* O-deficient, Sc-doped monoclinic ZrO2 (P21/c), 6.25% of cation sites holding Sc and 1.56% of O sites empty for charge neutrality, stress-free, one quasi-random Zr30Sc2O63 cell: r2SCAN+rVV10 calculated density 5.678 g/cm^3, effective polar-mode frequency 350 cm⁻¹